{"formula": "gaseous OsBr3⁺", "case": "triplet, cation of: osmium tribromide", "xc": "PBE0-D3(BJ)//ωB97X-D3(BJ)", "change in electronic energy from triplet to quintet [eV]": 0.32}
{"formula": "amorphous InGaZnO_x (In/Ga/Zn molar ratio 1/1/4)", "case": "Zn atom (bonded to 4 O; 2.85 Å from the defect) at an O vacancy holding one H (charge +1; as H on metal; the missing O was bonded to 1 Ga and 2 Zn; nearest metals Ga at 1.7 Å, Zn at 1.9 Å, Zn at 2.9 Å, Ga at 3.4 Å and Zn at 3.4 Å)", "xc": "r2SCAN", "remark": "not checked against measurements; a learned potential made the glass; without the cell's charged background, about 0.2 eV higher per unit of positive charge; with the core hole its sign may differ", "Zn 1s binding energy shift in the initial-state approximation, relative to the Zn mean in the pristine film [eV]": 0.63, "Zn 1s binding energy shift without final-state effects, relative to the same atom in the absence of the defect [eV]": 0.72}
{"formula": "fluorine interstitial defect in amorphous In-Ga-Zn oxide of metal composition In:Ga:Zn = 2:1:1", "case": "at a site where it rests at charge -1 as a fluoride ion, with F bonded to Zn at 1.96 Å, Zn at 2.03 Å, Fermi level at the conduction band minimum, against ½F2", "xc": "HSE06", "remark": "a learned potential made the glass; not checked against measurements; one site in one model", "E^f (q = -1) [eV]": -2.99}
{"formula": "bare amorphous InGaZnO4", "case": "N atom (in C9H17N2Zr; bonded to 2 C and Zr, and to Zn of the surface; one of 2 alike) of reacted ZrCp(NMe2)3 (split into C9H17N2Zr (on O and Zn) and C2H6N (on Ga)), coverage 0.86 per nm²", "xc": "r2SCAN+rVV10", "remark": "one small patch, and a learned potential made the glass; other products may be lower", "bond length d(N-C) [Å]": 1.48, "bond length d(N-Zr) [Å]": 2.18, "distance from adsorbate N to the bonded surface Zn atom [Å]": 2.07, "height above the topmost non-hydrogen atom of the adsorbate-free surface [Å]": 0.5}
{"formula": "reaction RuCp2* + H* → Ru(Cp)* + CpH* on Al-terminated RuAl(100)", "xc": "optB88-vdW//rev-vdW-DF2", "remark": "this method puts whole depositions too far uphill", "ΔE of reaction with adsorbates at infinite separation [eV]": -2.00}
{"formula": "AsGaIn≡As• near Al₂O₃ on As-terminated In₀.₅Ga₀.₅As(001)", "case": "1.3 Å into the In0.5Ga0.5As from interface 1, the upper As-terminated (001) face of In0.5Ga0.5As against Al2O3, total charge 0, reaction: As• + H2 → As-H + H", "xc": "RPBE + transition-state theory with a kT/h prefactor", "remark": "one path at one site in one model; the released atom ends up bonded, not free; the reactants have a lower arrangement; not checked against measurements", "log10 of the ZPE-corrected forward rate constant in s⁻¹ at 125 °C": 4.0, "log10 of the ZPE-corrected forward rate constant in s⁻¹ at 400 °C": 7.9}
{"formula": "chlorinated m-HfO₂(1̄11), Cl areal density 9.2 × 10¹⁴ cm⁻²", "case": "reaction Hf(hfac)4* → Hf vacancy + Hf(hfac)4(g) at a top Hf atom (originally bonded to 4 O and 3 Cl), 1.31 nm² cell", "xc": "RPBE//r2SCAN+rVV10", "remark": "not checked against measurements; crowded by its periodic images; includes the strain of a crowded layer; may include a rearrangement of the surface", "desorption energy (E_des) of the etch product [eV]": -1.36}
{"formula": "pristine TiN(100)", "case": "surface N atom (bonded to 5 Ti, and to Hf of the adsorbate; 0.3 Å above the adsorbate-free surface's top heavy atom) beside intact adsorbed HfCp(NMe2)3, coverage 0.86 per nm²", "xc": "PBEsol ΔSCF on r2SCAN+rVV10 geometries", "remark": "its lab check passed, but had no case like this", "E_B(N 1s) (E_F = 0, calibrated to one experimental line) [eV]": 397.53, "N 1s chemical shift referenced to the substrate's own N 1s line [eV]": 0.10}
{"formula": "elementary step HCOOH* + * → CHOH* + O* on Ru(101̄1)", "xc": "RPBE//rev-vdW-DF2", "activation energy (E_a) relative to the adsorbed reactant state [eV]": 0.46, "transition-state level on the energy profile, with the gas-phase reactant as zero [eV]": 0.45}
{"formula": "amorphous oxide of Ga and Zn in the atomic ratio 1:1", "case": "Zn atom (bonded to 4 O; 3.10 Å from the defect) at an O vacancy holding one H (charge +1; as H on metal; the missing O was bonded to 2 Ga and 2 Zn; nearest metals Zn at 1.8 Å, Zn at 2.0 Å, Ga at 2.5 Å, Zn at 3.0 Å and Ga at 3.0 Å)", "xc": "r2SCAN", "remark": "not checked against measurements; a learned potential made the glass; without the cell's charged background, about 0.2 eV higher per unit of positive charge; with the core hole its sign may differ", "Zn 1s binding energy shift in the initial-state approximation, relative to the Zn mean in the pristine film [eV]": 0.29, "Zn 1s binding energy shift without final-state effects, relative to the same atom in the absence of the defect [eV]": -0.12}
{"formula": "bond-breaking step that turns adsorbed AlCl₄ into adsorbed AlCl₃ plus chlorine adatom on Al/Ir-terminated IrAl(110)", "xc": "optB88-vdW//rev-vdW-DF2", "remark": "the same calculation in rev-vdW-DF2 missed its lab check; an earlier saddle may be higher", "activation energy (E_a) relative to the adsorbed reactant state [eV]": 0.32}
{"formula": "pair of neutral Ne and Co atoms in vacuum", "case": "lowest electronic state found, classical scattering by the repulsive part of the potential, by centre-of-mass energy", "xc": "scalar-relativistic r2SCAN", "remark": "not checked against measurements", "transport cross section at 100 eV [Å²]": 2.52, "transport cross section at 300 eV [Å²]": 1.40, "transport cross section at 1000 eV [Å²]": 0.668, "transport cross section at 3000 eV [Å²]": 0.308}